DFT results

At the DFT (r2SCAN) level, Pb3SnO6 (R-3, #148) (at 3 GPa) (remark: without LO-TO splitting) shows a maximum zone-center phonon frequency (no LO-TO splitting) of 695 1/cm. According to hybrid DFT (HSE06), TiNb2Mo3 (Cmm2, #35) (remark: without LO-TO splitting) has a maximum zone-center phonon frequency (no LO-TO splitting) of 256 1/cm. According to hybrid DFT (HSE06), MnAu2 (I4/mmm, #139) (remark: without LO-TO splitting) has a maximum zone-center phonon frequency (no LO-TO splitting) of 177 1/cm. At the DFT-PBEsol level, Y3Ag4InTe8 (C2/m, #12) (remark: without LO-TO splitting) shows a maximum zone-center phonon frequency (no LO-TO splitting) of 224 1/cm. According to hybrid DFT (HSE06), CrMo3Ru2 (R-3m, #166) ((11-20) biaxial strain, ε = +1.2%) (remark: without LO-TO splitting) has a maximum zone-center phonon frequency (no LO-TO splitting) of 387 1/cm. At the hybrid DFT (HSE06) level, Pb2SeTe (Pmm2) (+2.4% uniaxial strain along [010], other dimensions held) (remark: without LO-TO splitting) shows a maximum zone-center phonon frequency (no LO-TO splitting) of 96 1/cm. According to HSE12s, L21 Fe2MnGa (Fm-3m) (remark: not the ground state; doubtful; without LO-TO splitting) has a maximum zone-center phonon frequency (no LO-TO splitting) of 201 1/cm. At the DFT (r2SCAN) level, Ba5Ta4O15 (P-3m1) (-0.8% uniaxial strain along [1-100]) (remark: without LO-TO splitting) shows a maximum zone-center phonon frequency (no LO-TO splitting) of 866 1/cm. According to DFT-PBEsol, Zn2SnSiSbAs3 (P1) (remark: without LO-TO splitting) has a maximum zone-center phonon frequency (no LO-TO splitting) of 365 1/cm. According to DFT (r2SCAN), PbSnSSe (P2/m, #10) ((010) biaxial strain, ε∥ = +1.6%, ε⊥ = 0) (remark: without LO-TO splitting) has a maximum zone-center phonon frequency (no LO-TO splitting) of 198 1/cm. At the DFT-PBEsol level, L21 FeCo2Ga (+1.5% [111] uniaxial strain, lateral dimensions fixed) (remark: without LO-TO splitting) shows a maximum zone-center phonon frequency (no LO-TO splitting) of 262 1/cm. At the DFT (r2SCAN) level, In2Al3GaAs4P2 (Cm, #8) (at 3 GPa) (remark: without LO-TO splitting) shows a maximum zone-center phonon frequency (no LO-TO splitting) of 406 1/cm.